1. NiAs-type chromium monosulfide, lattice parameters set to NbS values: HSEsol calculated band gap 0.0 eV
2. Ba2SrCd2 (P-3m1): DFT-HSE06 calculated band gap 0.0 eV
3. Sr2H4SeS3 (Cm): CAM-B3LYP calculated band gap 7.2 eV
4. CuPd2 (I4/mmm): DFT-HSE06 calculated band gap 0.0 eV
5. CaTaP2 (R-3m): DFT-HSE06 calculated band gap 0.0 eV
6. quicklime (CaO), uniaxially strained by -1.5% along [110]: GLLB-SC calculated band gap 7.2 eV; vs experiment: unstrained CaO (rocksalt, Fm-3m): band gap = 6.9 eV
7. Cs3TlF4 (R3m): RS-DDH calculated band gap 6.9 eV
8. Zr3S2Se2Te2 (P3m1): r2SCAN+rVV10 calculated band gap 0.0 eV
9. W2Nb2Si7Ge (I4mm): PBEsol+DMFT calculated band gap 0.0 eV
10. Ti6SiSn2 (P-62m): r2SCAN+SOC calculated band gap 0.0 eV
11. Hg2Te2Se3S (Cm), (001) plane strained biaxially by -0.75%: CAM-B3LYP+SOC calculated band gap 3.3 eV
12. LaLuCu2O2Te2 (P4mm): DFT-HSE06 calculated band gap 1.9 eV